Calculated properties

IrSi64 (R-3m), B at an interstitial site
functional: DFT (r2SCAN)
remark: with one Si atom pushed out of its site
effective volume of one added boron atom: -1.7 Å³

ZrHf2N2 (R-3m), B at an interstitial site
functional: DFT (r2SCAN)
effective volume of one added boron atom: 5.1 Å³
difference in total cell magnetic moment (with minus without one interstitial B atom): 0.00 Bohr magnetons

Zn2Ba2P3 (C2/m), B at an interstitial site
functional: r2SCAN+rVV10
effective volume of one added boron atom: 20.2 Å³
difference in total cell magnetic moment (with minus without one interstitial B atom): 0.00 Bohr magnetons

Al4In2O9 (P-3c1), B at an interstitial site
functional: DFT (r2SCAN)
effective volume of one added boron atom: 21.3 Å³
difference in total cell magnetic moment (with minus without one interstitial B atom): 0.00 Bohr magnetons

YGe64 (P-43m), interstitial B
functional: DFT (r2SCAN)
effective volume of one added boron atom: -5.5 Å³
difference in total cell magnetic moment (with minus without one interstitial B atom): 0.00 Bohr magnetons

inverse spinel MgGa2O4 (Imma), interstitial B
functional: DFT (r2SCAN)
effective volume of one added boron atom: 21.1 Å³
difference in total cell magnetic moment (with minus without one interstitial B atom): 0.00 Bohr magnetons

Co9Si4B2 (I-42m), B self-interstitial
functional: DFT (r2SCAN)
effective volume of one added boron atom: 4.8 Å³
difference in total cell magnetic moment (with minus without one interstitial B atom): 0.74 Bohr magnetons

Zr3ScN4 (Pm-3m), B at an interstitial site
functional: DFT (r2SCAN)
remark: with one N atom pushed out of its site
effective volume of one added boron atom: 15.0 Å³

Sc6IrO12 (R-3), interstitial B
functional: DFT (r2SCAN)
effective volume of one added boron atom: 11.1 Å³
difference in total cell magnetic moment (with minus without one interstitial B atom): 1.03 Bohr magnetons

Nb10Ge7 (P-31m), interstitial B
functional: DFT (r2SCAN)
remark: with one Ge atom pushed out of its site
effective volume of one added boron atom: 2.7 Å³

Ti6ZnN4 (Cmcm), B at an interstitial site
functional: DFT (r2SCAN)
effective volume of one added boron atom: 12.3 Å³
difference in total cell magnetic moment (with minus without one interstitial B atom): 0.00 Bohr magnetons

Al3YN4 (Cm), B at an interstitial site
functional: DFT (r2SCAN)
effective volume of one added boron atom: 11.4 Å³
difference in total cell magnetic moment (with minus without one interstitial B atom): 1 Bohr magnetons